Simulation summary

Ag2BaSnTe4 [I222] was studied in r2SCAN meta-GGA, where its magnetic moment per atom equals 0.00 μB/atom.

Dion–Jacobson layered perovskite CsLaNb2O7 was studied in DFT (PBE), where its magnetic moment per atom equals 0.00 μB/atom.

Within PBE0, Li3Ni2RuO6 [C2, monoclinic] is found to have a magnetic moment per atom of 0.00 μB/atom.

α-sodium molybdate was studied in DFT (PBE), where its magnetic moment per atom equals 0.00 μB/atom.

Within r2SCAN meta-GGA, Y3Mg2H4 [I4/mmm, tetragonal] is found to have a magnetic moment per atom of 0.00 μB/atom.

Na2AuH3 [Immm] was studied in r2SCAN meta-GGA, where its magnetic moment per atom equals 0.00 μB/atom.

Within r2SCAN+D3, niobium oxynitride (NbON) [Pmmn, orthorhombic] is found to have a magnetic moment per atom of 0.00 μB/atom.

Within DFT (PBE), potassium trichlorocuprate(II) (KCuCl3) [P21/c, monoclinic] is found to have a magnetic moment per atom of 0.00 μB/atom.

Within r2SCAN meta-GGA, cubic perovskite barium plutonate is found to have a magnetic moment per atom of 0.00 μB/atom.

Bi8S3 [R-3m, rhombohedral] was studied in r2SCAN+rVV10, where its magnetic moment per atom equals 0.00 μB/atom.

CoRhI6 [R3, rhombohedral] was studied in r2SCAN+rVV10, where its magnetic moment per atom equals 0.00 μB/atom.

Within r2SCAN meta-GGA, Sr2Pt4Si [I-4, tetragonal] is found to have a magnetic moment per atom of 0.00 μB/atom.

Within DFT (PBE), Y2In [P63/mmc, hexagonal] is found to have a magnetic moment per atom of 0.15 μB/atom.

Within r2SCAN meta-GGA, double perovskite Gd2MgIrO6 is found to have a magnetic moment per atom of 1.30 μB/atom.

MnFeSe2 [P-4m2, tetragonal] was studied in r2SCAN meta-GGA, where its magnetic moment per atom equals 2.25 μB/atom.

ordered BeGe0.6Si0.4N2 [P1, triclinic] was studied in DFT (PBE), where its magnetic moment per atom equals 0.00 μB/atom.

NiPdGe [P4/nmm, tetragonal] was studied in DFT (PBE), where its magnetic moment per atom equals 0.00 μB/atom.

Within DFT (PBEsol), AgN2Cl2 [Pnma] is found to have a magnetic moment per atom of 0.00 μB/atom.

Within r2SCAN meta-GGA, trinickel disulfide (Ni3S2) [P-421m, tetragonal] (remark: the magnetic order is undecided) is found to have a magnetic moment per atom of 0.06 μB/atom.

Within r2SCAN+rVV10, K2GeSe3 [P-1] is found to have a magnetic moment per atom of 0.00 μB/atom.

Within r2SCAN meta-GGA, RhSiP [Pmn21, orthorhombic] is found to have a magnetic moment per atom of 0.00 μB/atom.

Ba2CoNbO6 [Fm-3m, cubic] was studied in DFT (PBEsol), where its magnetic moment per atom equals 0.00 μB/atom.

LaInBr4 [I41/amd, tetragonal] was studied in optB86b-vdW, where its magnetic moment per atom equals 0.00 μB/atom.

Cs7GdO4S [R3] was studied in DFT (PBE), where its magnetic moment per atom equals 0.54 μB/atom.